First-principles data

Formula & Space group & System & Functional & Result \\
\hline
Fe$_{2}$ZnAl & P4/mmm & - & r2SCAN-L & average DOS within approximately ±0.4 eV of the Fermi level 0.619 states/eV per atom; spin polarization ratio near the Fermi energy -47.19 %; maximum local spin moment 2.267 μB \\
Y6As2PS3 & P-1 & Se substituting for S (site 2 of 2), 1 in 9 & HISS & average DOS within approximately ±0.4 eV of the Fermi level 0.258 states/eV per atom \\
ordered TaW$_{0.5}$Mo$_{2.5}$N$_{4}$ & P3m1 & N-site P (site 3 of 8), 4.17% P & r2SCAN+SOC & average DOS within approximately ±0.4 eV of the Fermi level 0.366 states/eV per atom \\
1T'-tantalum(IV) telluride & C2/m & Ta-site La (site 2 of 2), 16.7% La & r2SCAN+D3(BJ) & average DOS within approximately ±0.4 eV of the Fermi level 0.538 states/eV per atom \\
Hf$_{2}$ZrS$_{4}$Te$_{2}$ & P$\bar{3}$m1 & - & r2SCAN+D3(BJ) & average DOS within approximately ±0.4 eV of the Fermi level 0.211 states/eV per atom \\
L12 Pt$_{3}$Ag & Pm$\bar{3}$m & Ag-site Si, 1 in 8 & HSE06 & average DOS within approximately ±0.4 eV of the Fermi level 0.633 states/eV per atom \\
SrRhAl4Si2 & P4/mmm & Ga substituting for Al, 1 in 16 & r2SCAN+SOC & average DOS within approximately ±0.4 eV of the Fermi level 0.224 states/eV per atom \\
Hf$_{4}$AuZn$_{3}$ & Pmm2 & Hf-site Ti (next to 2 Au, 6 Hf and 5 Zn), 1 in 16 & r2SCAN & average DOS within approximately ±0.4 eV of the Fermi level 0.793 states/eV per atom \\
MgScGa & P6$_{3}$/mmc & - & PBEsol & average DOS within approximately ±0.4 eV of the Fermi level 0.334 states/eV per atom \\
Ba4AsSe2 & P21/m & neutral As vacancy, 28-atom cell & r2SCAN & average DOS within approximately ±0.4 eV of the Fermi level 0.684 states/eV per atom \\
CaNi$_{2}$SiAs & I4mm & neutral As self-interstitial, 25-atom cell & TASK & average DOS within approximately ±0.4 eV of the Fermi level 0.410 states/eV per atom \\
Mg3HfCo8 & P3m1 & Au substituting for Co (site 2 of 4), 1 in 24 & N12 & average DOS within approximately ±0.4 eV of the Fermi level 1.185 states/eV per atom; spin polarization ratio near the Fermi energy -39.70 %; total spin moment per cell 22.24 μB; maximum local spin moment 1.165 μB \\
Zn7Ga3 & P-1 & - & r2SCAN+SOC & average DOS within approximately ±0.4 eV of the Fermi level 0.239 states/eV per atom \\
D022 VAl3 & I4/mmm & Zr substituting for Al (site 2 of 2), 3.7% Zr & HSE06 & average DOS within approximately ±0.4 eV of the Fermi level 0.155 states/eV per atom \\
Y$_{2}$PdAu$_{3}$Ga$_{4}$ & C222 & Ga-site Li (site 2 of 3), 1 in 12 & r2SCAN & average DOS within approximately ±0.4 eV of the Fermi level 0.474 states/eV per atom \\
CaPtPdAl$_{2}$ & P4/nmm & - & r2SCAN & average DOS within approximately ±0.4 eV of the Fermi level 0.459 states/eV per atom \\
MnRhSi & Pnma & Rh-site Ir, 1 in 8 & PBEsol & average DOS within approximately ±0.4 eV of the Fermi level 0.582 states/eV per atom; spin polarization ratio near the Fermi energy -26.12 %; total spin moment per cell 26.64 μB; maximum local spin moment 3.255 μB \\
TiSnS$_{2}$Se$_{2}$ & Cm & S-site As (site 3 of 3), 1 in 12 & PBEsol & average DOS within approximately ±0.4 eV of the Fermi level 0.319 states/eV per atom \\
RhPtPdSn & Pmmm & neutral antisite Rh on the Sn sublattice, 32-atom cell & PBEsol & average DOS within approximately ±0.4 eV of the Fermi level 0.961 states/eV per atom \\
VRuRhZn & F$\bar{4}$3m & - & HSE06 & average DOS within approximately ±0.4 eV of the Fermi level 0.277 states/eV per atom \\
NbSn$_{2}$PtSe$_{8}$ & P2/m & - & LDA & average DOS within approximately ±0.4 eV of the Fermi level 0.368 states/eV per atom \\
YPt$_{2}$Ge$_{2}$ & Cmme & Ge-site Pb (4-fold site), 1 in 12 & HSE06 & average DOS within approximately ±0.4 eV of the Fermi level 0.410 states/eV per atom \\
Sc$_{4}$InSe$_{6}$ & P2$_{1}$/m & In-site Pb, 1 in 4 & PBEsol & average DOS within approximately ±0.4 eV of the Fermi level 0.339 states/eV per atom \\
WMn$_{2}$ & Fd$\bar{3}$m & Mn-site Ti, 1 in 16 & optB86b-vdW & average DOS within approximately ±0.4 eV of the Fermi level 1.356 states/eV per atom \\
La$_{4}$Pt$_{3}$Pb & Pmm2 & - & r2SCAN & average DOS within approximately ±0.4 eV of the Fermi level 0.629 states/eV per atom \\
Zr5Al2Sb & Fmmm & Sn substituting for Sb, 1 in 4 & HSE06 & average DOS within approximately ±0.4 eV of the Fermi level 0.802 states/eV per atom \\
Zr6NO2 & Pnnm & - & HSE06 & average DOS within approximately ±0.4 eV of the Fermi level 0.412 states/eV per atom \\
TiNbMoCo & F$\bar{4}$3m & - & r2SCAN & average DOS within approximately ±0.4 eV of the Fermi level 0.615 states/eV per atom; spin polarization ratio near the Fermi energy 10.50 %; maximum local spin moment 1.129 μB \\
La3Pd2Ni7 & C2/m & Co substituting for Pd, 1 in 6 & r2SCAN+rVV10 & average DOS within approximately ±0.4 eV of the Fermi level 0.725 states/eV per atom; spin polarization ratio near the Fermi energy -12.22 %; total spin moment per cell 2.808 μB; maximum local spin moment 1.848 μB \\
Sr$_{2}$CaPt$_{7}$Si$_{2}$ & C2/m & neutral missing Si atom, 36-atom cell & r2SCAN & average DOS within approximately ±0.4 eV of the Fermi level 0.319 states/eV per atom \\
CaY$_{2}$ZrP$_{4}$ & P2/m & neutral missing Y atom (site 1 of 2), 32-atom cell & r2SCAN & average DOS within approximately ±0.4 eV of the Fermi level 0.323 states/eV per atom \\
TaW5Pt2 & P-4m2 & - & r2SCAN & average DOS within approximately ±0.4 eV of the Fermi level 0.901 states/eV per atom; mixing energy relative to W$_{3}$Pt and Ta$_{3}$Pt in the Pm$\bar{3}$n structure -4.302 meV per atom \\